Computed values

## beta-gallium(III) oxide(100), 6.0 Å film
DFT-PBEsol results
surface energy per unit area: 0.56 J m-2

## MgIn2N2 [R-3m], (11-20) surface, 10.0 Å film
DFT-PBE results
surface energy per unit area: 1.05 J m-2